Calculated properties

WMoO6 (space group P4mm) by TPSS (remark: doubtful: it includes the strain energy of another functional's geometry) -> ΔE_mix vs. P4/nmm WO3 and P4/nmm MoO3 2.201 meV/atom